| Formula | Symmetry | Case | Method | Result |
|---|---|---|---|---|
| Li7Ag32AuF40 | P2 | (100) surface | r2SCAN | surface energy σ 0.46 J/m² |
| C2 Mo2 O2 W1 | R-3m, No. 166 | - | r2SCAN | elastic shear modulus 67 GPa; E 168 GPa |
| Au2 C2 N1 Ti4 | P-3m1, No. 164 | - | r2SCAN | magnetization M 0.00 Bohr magnetons per atom |
| B3 Cr5 | I4/mcm, No. 140 | - | r2SCAN | ρ 6.73 g/cm3; ΔE vs. competing phases 39 meV atom⁻¹; atomization energy per atom 4.78 eV/atom; total density of states (TDOS) at EF 0.70 per eV per atom |
| Ca3 Cd1 O4 | Pm-3m, No. 221 | - | HSE06 | computed E_gap 2.62 eV |
| ZnSiSe2 | Pnma | - | r2SCAN+rVV10 | bulk modulus B 33 GPa |
| Ba2 Hf1 O6 Ta1 | Fm-3m, No. 225 | neutral O-site vacancy | r2SCAN | change in net magnetic moment per vacancy 0.00 μ_B |
| TlGaO2(OH)F·H2O | Cmc2_1, No. 36 | - | HSE06+D3 | magnetization M 0.00 Bohr magnetons per atom |